DFT results

Q: What does DFT-PBEsol give for Mn3W3Si2 (R32)?
A: The bulk elastic modulus is 285 GPa.

Q: What does PET-OMat-S (machine-learned potential) give for TiIrZnAl (F-43m)?
A: The bulk elastic modulus is 166 GPa.

Q: What does MACE-MPA-0+D3(BJ) (machine-learned potential) give for Ca4B2O6BrCl (P3m1)?
A: The bulk elastic modulus is 61 GPa.

Q: What does PET-OMAD-S (machine-learned potential) give for MgCd2O3 (P-3m1)?
A: The bulk elastic modulus is 142 GPa.